Calculated properties

* Ca2GaSn (Amm2): DFT (r2SCAN) intrinsic resistivity at 300 K 37.9 micro-ohm cm
* Au<sub>3</sub>VSe<sub>4</sub> (gold vanadium selenide) (P-43m, cubic): DFT-PBEsol formation energy -0.22 eV per atom
* Na<sub>2</sub>BiOF<sub>5</sub> (I4mm, tetragonal): DFT (LDA) volume per atom 15.3 Å3/atom
* Lu<sub>2</sub>BiSbO<sub>6</sub> (R3, rhombohedral), ε<sub>biax</sub> = -1% in the (0001) plane: hybrid DFT (HSE06) calculated E<sub>g</sub> (direct) 4.089 eV
* ZrNbSiC (P-6m2, hexagonal): PET-MAD-S 1.6 (machine-learned potential) elastic stiffness constant C<sub>44</sub> 145.7 GPa, ν (Hill average) 0.260, polycrystalline longitudinal sound velocity 7.096 km s⁻¹, v<sub>t</sub> (polycrystal) 4.040 km s⁻¹, Debye temperature derived from elastic moduli 542.0 K
* double perovskite Cs<sub>2</sub>NaInBr<sub>6</sub>: DFT-PBEsol formation energy -1.54 eV per atom
* indium (I4/mmm, tetragonal), ε<sub>biax</sub> = +3% in the (100) plane, all other strains zero: DFT (r2SCAN) (remark: doubtful) strain energy E<sub>s</sub> 13.25 meV per atom
* SrAl<sub>2</sub>Te<sub>4</sub> (strontium aluminum telluride) (Cccm, orthorhombic): AM05 (remark: doubtful) direction-averaged hole mass m<sub>h</sub> (harmonic mean) 0.536 m_0
* MoAl (Cm), on the lattice of VAl: HISS density of states N(E) averaged over approximately E<sub>F</sub> ± 0.2 eV 0.431 states/eV per atom
* TaNbCu3Ru3 (P4mm): hybrid DFT (HSE06) volume per atom 14.1 Å3/atom
* Al<sub>2</sub>In<sub>2</sub>P<sub>2</sub>AsSb (P1, triclinic): AM05 formation energy -0.26 eV per atom
* Cs<sub>2</sub>Pb<sub>2</sub>I<sub>5</sub>Br (Amm2, orthorhombic): DFT (r2SCAN) electron effective mass 0.20 m_0
* BaCu<sub>2</sub>TiO<sub>3</sub>Se (P1, triclinic): DFT-PBEsol lowest zone-center optical phonon frequency (negative if imaginary) 78.94 cm^-1, average high-frequency dielectric constant 6.625, n<sub>avg</sub> (long-wavelength limit, mean over directions) 2.574
* PdAuAgIn intermetallic (I-4m2, tetragonal): optPBE-vdW density of states N(E) averaged over approximately E<sub>F</sub> ± 0.2 eV 0.389 states/eV per atom, mean magnitude of the group velocity on the Fermi surface 9.381 10⁵ m/s
* CoRu<sub>3</sub>Ni<sub>4</sub> intermetallic (P4/mmm, tetragonal): DFT-PBEsol formation energy 0.15 eV per atom
* RbCs<sub>2</sub>NbO<sub>4</sub> (rubidium cesium niobium oxide) (I-42m, tetragonal): DFT-PBEsol volume per atom 25.8 Å3/atom
* InAl<sub>2</sub>NP<sub>2</sub> (P3m1, trigonal), at 16 gigapascals: DFT (r2SCAN) volume per atom 16.5 Å3/atom
* HfNi<sub>4</sub>Au intermetallic (F-43m, cubic): OFR2 formation energy -0.46 eV per atom
* Ti<sub>2</sub>TaIn intermetallic (P4/mmm, tetragonal): hybrid DFT (HSE06) density of states N(E) averaged over approximately E<sub>F</sub> ± 0.2 eV 0.601 states/eV per atom, mean magnitude of the group velocity on the Fermi surface 4.538 10⁵ m/s
* LaScGa<sub>2</sub> intermetallic (P4/mmm, tetragonal), uniaxial strain ε = -0.5% along [001]: HISS (remark: without LO-TO splitting) highest phonon wavenumber at q = 0 (without LO–TO splitting) 210 cm^-1
* SnPtS<sub>3</sub>Se (Pm, monoclinic): r2SCAN+D3(BJ) length of lattice vector a 5.651 Å, cell length b 3.655 Å, c-axis lattice parameter 6.291 Å, volumetric mass density 6.249 g/cc, mean nearest-neighbor separation 2.439 Å, average distance between Se and its 3 nearest neighbours 2.551 Å
* ZrPdCu intermetallic (I4mm, tetragonal): DFT-PBEsol formation energy -0.51 eV per atom
* CsNbS<sub>2</sub> (cesium niobium sulfide) (P-6m2, hexagonal): MGGAC (remark: doubtful) electron effective mass 0.83 m_0
* Ba2Mg2Te3Se (Pm): SevenNet-l3i5 (machine-learned potential) volume per atom 33.0 Å3/atom